First-principles data

PdGa2Al (Cmcm) / r²SCAN / small-sphere absorption in water over the 400–700 nm range: 8.9 μm²/μm³ / small-sphere absorption in water over the 700–1350 nm range: 3.6 μm²/μm³
Y₅Ta₂O₁₂ (C2/m) / r²SCAN / small-sphere absorption in water over the 400–700 nm range: 0.52 μm²/μm³ / small-sphere absorption in water over the 700–1350 nm range: 8.1 μm²/μm³
Pd₅AuGa₆ (Cmmm) / r²SCAN / small-sphere absorption in water over the 400–700 nm range: 23 μm²/μm³ / small-sphere absorption in water over the 700–1350 nm range: 4.1 μm²/μm³
Rb₃Sn₄Br₁₂ (Im3̄) / r2SCAN+rVV10 / small-sphere absorption in water over the 400–700 nm range: 7.1 μm²/μm³ / small-sphere absorption in water over the 700–1350 nm range: 1.2 μm²/μm³
Sc4AuGaO (Cmcm) / r²SCAN / small-sphere absorption in water over the 400–700 nm range: 17 μm²/μm³ / small-sphere absorption in water over the 700–1350 nm range: 4.5 μm²/μm³
SrPdAg₂In (Imm2) / r²SCAN / small-sphere absorption in water over the 400–700 nm range: 31 μm²/μm³ / small-sphere absorption in water over the 700–1350 nm range: 3.9 μm²/μm³
La₂Ni₄CuP₃ (P4̄m2) / r²SCAN / small-sphere absorption in water over the 400–700 nm range: 17 μm²/μm³ / small-sphere absorption in water over the 700–1350 nm range: 6.8 μm²/μm³
Y₃Mg₂In₄ (C2/m) / r²SCAN / small-sphere absorption in water over the 400–700 nm range: 14 μm²/μm³ / small-sphere absorption in water over the 700–1350 nm range: 6.2 μm²/μm³
ScZr₂Ga₆ (P6/mmm) / r²SCAN / small-sphere absorption in water over the 400–700 nm range: 12 μm²/μm³ / small-sphere absorption in water over the 700–1350 nm range: 4.7 μm²/μm³
Pt₂Al (Pnma) / r²SCAN / small-sphere absorption in water over the 400–700 nm range: 16 μm²/μm³ / small-sphere absorption in water over the 700–1350 nm range: 4.2 μm²/μm³
Ni₃Bi₂ (P3̄m1) / r2SCAN+rVV10 / small-sphere absorption in water over the 400–700 nm range: 20 μm²/μm³ / small-sphere absorption in water over the 700–1350 nm range: 5.9 μm²/μm³
Tm2ReC2 (Pnma) / r²SCAN / small-sphere absorption in water over the 400–700 nm range: 14 μm²/μm³ / small-sphere absorption in water over the 700–1350 nm range: 6.6 μm²/μm³
Ag₃Br₄ (I4₁/amd) / r2SCAN+rVV10 / small-sphere absorption in water over the 400–700 nm range: 6.7 μm²/μm³ / small-sphere absorption in water over the 700–1350 nm range: 14 μm²/μm³
CaMn2C2 (I4/mmm) / r²SCAN / small-sphere absorption in water over the 400–700 nm range: 19 μm²/μm³ / small-sphere absorption in water over the 700–1350 nm range: 8.7 μm²/μm³
Y₃ZnAl₃Sn₂ (P6̄2m) / r²SCAN / small-sphere absorption in water over the 400–700 nm range: 11 μm²/μm³ / small-sphere absorption in water over the 700–1350 nm range: 3.2 μm²/μm³
Hf₄AgIn₅ (P4/mmm) / r²SCAN / small-sphere absorption in water over the 400–700 nm range: 12 μm²/μm³ / small-sphere absorption in water over the 700–1350 nm range: 5.8 μm²/μm³